First-principles data

## Cd2OS in I-42d, (110) surface, ending in Cd over OS, from the bulk band edges
HSE06 results
ionization energy: 6.44 eV

## lanthanum (La) in Im-3m, No. 229, (100)-oriented surface, outermost layer La, subsurface La
r2SCAN results
surface energy: 0.64 J/m2

## FeRh4Ge2(01-12) in R-3m, No. 166, outermost layer Fe, subsurface 2 Rh
r2SCAN results
work function: 4.04 eV

## iodosyl sulfate (SI2O6) in C2/c, No. 15, Cu_i
r²SCAN+rVV10 with HSE06 band edges results
remark: further charges may be stable
emission width at 300 K (hole capture at charge +1): 0.49 eV

## MnPdGe in P-62m, No. 189, neutral V_Mn, Mn-rich limit
r2SCAN results
defect formation energy: 1.04 eV

## ZnPtF6 in R-3, No. 148, In_Zn
r²SCAN with HSE06 band edges results
remark: further charges may be stable
zero phonon line (hole capture at charge 0): 2.51 eV
relaxation energy (hole capture at charge 0): 1.03 eV
mean phonon energy (hole capture at charge 0): 52 meV
lower bound on the Huang Rhys factor (hole capture at charge 0): 19.7
classical barrier to nonradiative capture (hole capture at charge 0): 0.53 eV
emission peak if radiative (hole capture at charge 0): 1.48 eV

## tin sesquioxide (Sn2O3) in C2/m, No. 12, (10-1)-oriented surface, outermost layer O, subsurface SnO, from the bulk band edges
r²SCAN+rVV10 results
ionization energy: 5.45 eV

## In2.5Ga4.5Te10 in R32, random alloy
r²SCAN+rVV10 results
mean nearest neighbour distances (In–Ga): 2.62 Å
mean nearest neighbour distances (In–Te): 2.81 Å
mean nearest neighbour distances (Ga–Te): 2.65 Å

## Ba2CrO3F(001) in P4/nmm, No. 129, outermost layer F, subsurface Ba, from the bulk band edges
HSE06 results
ionization energy: 2.93 eV

## Sc4ZrN5(011) in Immm, No. 71, outermost layer a half-occupied layer of N, subsurface Sc, N, Sc, N and Zr
r2SCAN results
outer atoms move out from slab middle (N): -0.14 Å

## LaRu3Si2 in P6/mmm, (10-10) surface, ending in Si over 2 Ru
r2SCAN results
work function: 4.87 eV

## Y3AlO6 in Cmc21, No. 36, Mg_Al, defect formation energy minimized over growth conditions
r²SCAN with HSE06 band edges results
remark: further charges may be stable
formation energy with Fermi level at valence band top (charge 0): 1.73 eV
formation energy with Fermi level at valence band top (charge -1): 2.83 eV

## HfO2 in Pca21, F on O's site next to a vacancy of Hf
r2SCAN results
remark: F_O–v_Hf can rearrange into a lower defect
lowest energy found relative to the nearest pair (charge -3, 3.26 Å apart): 1.07 eV
lowest energy found relative to the nearest pair (charge -3, 3.52 Å apart): 0.99 eV
lowest energy found relative to the nearest pair (charge -3, 4.02 Å apart): 1.06 eV
lowest energy found relative to the nearest pair (charge -3, 4.34 Å apart): 0.91 eV
lowest energy found relative to the nearest pair (charge -3, 4.46 Å apart): 0.93 eV
lowest energy found relative to the nearest pair (charge -3, 4.75 Å apart): 0.99 eV

## Cu2Ga2Se3S(110) in C2, No. 5, outermost layer S, subsurface Ga, from the bulk band edges
HSE06 results
ionization energy: 5.85 eV

## InPSe2S2(100) in C2, No. 5, outermost layer S, subsurface Se
r²SCAN+rVV10 results
outer atoms move out from slab middle (S): -0.09 Å

## orthorhombic GdVO3(100), outermost layer 2 O, subsurface Gd
r²SCAN+U results
tensile surface stress averaged over directions: 0.2 N/m

## SrCa3O4 in Pm-3m, Li on Ca's site
r²SCAN with HSE06 band edges results
remark: further charges may be stable
zero phonon line (electron capture at charge 0): 4.25 eV
relaxation energy (electron capture at charge 0): 0.83 eV
mean phonon energy (electron capture at charge 0): 50 meV
lower bound on the Huang Rhys factor (electron capture at charge 0): 16.8
classical barrier to nonradiative capture (electron capture at charge 0): 3.51 eV
emission peak if radiative (electron capture at charge 0): 3.42 eV

## hexagonal lanthana, O_i-Hf_La pair
HSE06 results
remark: the host may rearrange around Hf_La–O_i(-3)
metastable transition level above valence band (-2/-3): 5.09 eV
metastable transition level below conduction band (-2/-3): 0.21 eV

## BiCdS2Br in C2/m, No. 12, F_S, site multiplicity 4, Wyckoff letter i, coordinates 0.36, 0, 0.95
r²SCAN with HSE06 band edges results
emission width at 300 K (hole capture at charge 0): 0.55 eV

## Hg3ZnS4 in P-43m, No. 215, V_Hg
HSE06 results
remark: further charges may be stable
transition level above valence band (+4/+2): 0.42 eV
transition level below conduction band (+4/+2): 0.62 eV
transition level above valence band (+2/-2): 0.65 eV
transition level below conduction band (+2/-2): 0.39 eV

## Zn8TeSe7 in F-43m, No. 216, F_Te
HSE06 results
transition level above valence band (+1/-1): 1.90 eV
transition level below conduction band (+1/-1): 0.23 eV

## ScWN3 in R3c, self-trapped hole
r2SCAN results
remark: no self-trapped carrier was found
trapping energy: 0.00 eV

## Co2FeAl(100) in P4/mmm, No. 123, outermost layer a half-occupied layer of Co, subsurface FeAl
r2SCAN results
work function: 4.04 eV

## GeAsS in Pnna, No. 52, Cl_S
DD-RSH-CAM results
remark: further charges may be stable
transition level above valence band (+1/-1): 1.87 eV
transition level below conduction band (+1/-1): 0.95 eV

## 4H-silicon carbide, vanadium-on-Si substitution paired with a F-on-C substitution
r2SCAN results
remark: at or just beyond a band edge in HSE06
transition level above valence band (-1/-2): 2.72 eV

## zincblende zinc sulphide, Ta diffusing interstitially, +4 charge state, unpaired electrons: 1
CCSD(T) embedded in RPA+ results
remark: In r2SCAN a form with the displaced host atom further from the guest, or the host further rearranged, lies up to 0.2 eV below the lowest compact form; r2SCAN's value in the smaller cell, where this and the later corrections are taken, differs from the larger cell's by 0.21 eV; this method missed its lab check
migration barrier (in all three dimensions): 1.04 eV

## SnGe6Se8 in R-3, No. 148
r²SCAN+rVV10 results
layer electron affinity: 4.73 eV
layer thickness between outermost nuclei: 2.96 Å
layer strain when freed: -0.3 %
layer spacing in the crystal: 5.31 Å
shortest contact between layers: 3.61 Å

## Ba3CaRhO6 in R-3c, No. 167, neutral V_O, O-rich limit
r2SCAN results
defect formation energy: 3.52 eV

## wurtzite aluminum nitride, Ga diffusing interstitially, +1 charge state
RPA+ on r²SCAN's orbitals results
remark: this method missed its lab check
migration barrier (within the (0 0 1) plane): 0.40 eV

## BaCaFeF7(001) in P2/c, No. 13, outermost layer 3 F, subsurface Ba, from the bulk band edges
HSE06 results
ionization energy: 8.33 eV

## SrCuScSe2S in Cmcm, No. 63, N_Se
r²SCAN with HSE06 band edges results
remark: further charges may be stable
unpaired electrons (charge 0): 1
unpaired electrons (charge -1): 0.00

## RuSc0.5Al0.5 in Pm-3m, No. 221, chemically disordered alloy
r2SCAN results
energy of formation: -0.62 eV/atom